monoclinic ZrSe2 (C2/m)
functional: r²SCAN
mass density: 5.265 g/cm³
⟨d_NN⟩: 2.660 angstrom
a: 19.87 angstrom
cell length b: 3.830 angstrom
lattice parameter c: 6.197 angstrom
lattice angle β of the conventional cell: 90.88 deg
experiment: ZrSe2 (P-3m1): density 5.47 g/cm³

trigonal LuMn2Sb2 (P-3m1)
functional: PBEsol
remark: doubtful
mass density: 7.950 g/cm³
lattice parameter c: 6.814 angstrom
average nearest-neighbor distance at the 6-coordinate Lu site: 3.017 angstrom

Au2B2STe2Se (C2)
functional: r²SCAN
mass density: 7.852 g/cm³
⟨d_NN⟩: 2.196 angstrom
a: 11.03 angstrom
cell length b: 6.186 angstrom
lattice parameter c: 5.567 angstrom
lattice angle β of the conventional cell: 119.5 deg

tetragonal HfThSi2O8 (I-4m2)
functional: r²SCAN
mass density: 6.819 g/cm³
⟨d_NN⟩: 1.738 angstrom
a: 6.877 angstrom
lattice parameter c: 6.123 angstrom
average nearest-neighbor distance around Th (CN = 8): 2.369 angstrom
average nearest-neighbor distance around Hf (CN = 8): 2.234 angstrom

Ba2CdO3 (Immm)
functional: r²SCAN
mass density: 6.392 g/cm³
⟨d_NN⟩: 2.345 angstrom
a: 3.714 angstrom
cell length b: 4.389 angstrom
lattice parameter c: 13.87 angstrom
first-shell ⟨d⟩ at the Ba site: 2.617 angstrom

tetragonal Ti4PtZn (P4/mmm)
functional: r²SCAN
mass density: 7.830 g/cm³
⟨d_NN⟩: 2.733 angstrom
a: 3.100 angstrom
lattice parameter c: 9.970 angstrom
average nearest-neighbor distance at the 8-coordinate Pt site: 2.727 angstrom

Mg4STe3 (Cm)
functional: r²SCAN
mass density: 3.469 g/cm³
⟨d_NN⟩: 2.628 angstrom
cell length b: 4.426 angstrom
lattice parameter c: 7.667 angstrom
lattice angle β of the conventional cell: 100.3 deg
average nearest-neighbor distance at the 4-coordinate Mg site: 2.716 angstrom

orthorhombic MoNi (Pmma)
functional: r²SCAN
mass density: 9.971 g/cm³
⟨d_NN⟩: 2.581 angstrom
a: 4.251 angstrom
cell length b: 2.604 angstrom
lattice parameter c: 4.653 angstrom
average nearest-neighbor distance at the 12-coordinate Ni site: 2.623 angstrom